Crystal & Symmetry & Case & Theory & Remark & Result \\
\hline
monoclinic AlV & P2$_1$/m & - & DFT-HSE06 & doubtful: it includes the strain energy of another functional's geometry & formation energy -0.34 eV per atom \\
tetragonal Ca$_2$Ba$_2$P$_2$O & I4/mmm & - & WC & - & minimum optical phonon frequency ω$_{min}$ at the Γ point (imaginary modes negative) 74.16 cm⁻¹ \\
cubic InCuNiHf & F$\bar{4}$3m & - & DFT-r2SCAN & - & density 11.15 g/cm^3; average nearest-neighbour interatomic distance 2.719 Å; unit-cell parameter a 6.280 Å; average nearest-neighbor distance at the 8-coordinate Ni site 2.719 Å \\
K2NaInBr4 & P2/m & - & SevenNet-l3i5 (machine-learned potential) & - & VRH shear modulus G 6.22 GPa; polycrystalline Young's modulus (Hill) 16.53 GPa; Poisson's ratio (Hill) 0.328; polycrystalline longitudinal sound velocity 2.793 km/s; transverse acoustic velocity v$_T$ in polycrystalline form 1.414 km/s; Θ$_D$ (elastic) 143.3 K \\
Al3Ge & Fm-3m & - & vdW-DF-cx & - & mean atomic volume 17.8 Å3/atom \\
Pt5Au & P-62m & - & DFT-HSE06 & - & mean atomic volume 15.6 Å3/atom \\
trigonal PtLiRbF$_6$ & P312 & - & SOGGA & - & minimum optical phonon frequency ω$_{min}$ at the Γ point (imaginary modes negative) 62.52 cm⁻¹ \\
Ba2ZrTiN4 & P4mm & +1.2% biaxial strain in the (001) plane & DFT-HSE06 & - & unit-cell parameter a 4.095 Å; lattice constant c 8.176 Å; density 5.691 g/cm^3; average nearest-neighbour interatomic distance 2.182 Å; shortest Ba–neighbor distance in the first coordination shell 2.783 Å; longest Ba bond length in the first coordination shell 3.487 Å \\
cubic AgPdPtSb & F$\bar{4}$3m & - & DFT-PBEsol & - & formation energy -0.22 eV per atom \\
hexagonal Al$_2$CuIr & P$\bar{6}$m2 & - & SOGGA11 & - & bulk resistivity × MFP, basal plane 9.344 10⁻¹⁶ Ω m²; c-axis resistivity scaling figure of merit (ρ$_{0λ}$) 6.830 10⁻¹⁶ Ω m² \\
cubic Al$_2$RuZr & F$\bar{4}$3m & - & SCAN & - & formation energy -0.63 eV per atom \\
orthorhombic ordered KTa$_{0.5}$Nb$_{0.5}$O$_3$ & Imm2 & - & optB86b-vdW & - & computed minimum vertical band gap 2.085 eV \\
Y4TeSe3At4 & Cm & - & rev-vdW-DF2 & - & formation energy -1.58 eV per atom \\
Ta2GeSi3 & P4/nmm & on the lattice of W2GeSi3 & TM & - & D(E) averaged from about 0.4 eV below to about 0.4 eV above E$_F$ 0.265 states/eV per atom \\
Mg6SSe2Te3 & Pm & +2.4% biaxial strain in the (100) plane & DFT-r2SCAN & - & unit-cell parameter a 7.356 Å; unit-cell parameter b 4.462 Å; lattice constant c 10.89 Å; density 3.341 g/cm^3; average nearest-neighbour interatomic distance 2.613 Å; shortest S–neighbor distance in the first coordination shell 2.511 Å \\
Co4Ni4As3P & I4mm & - & vdW-DF2 & - & CoNiP–CoNiAs mixing energy (P4/nmm endmembers as reference) 6.085 meV/atom \\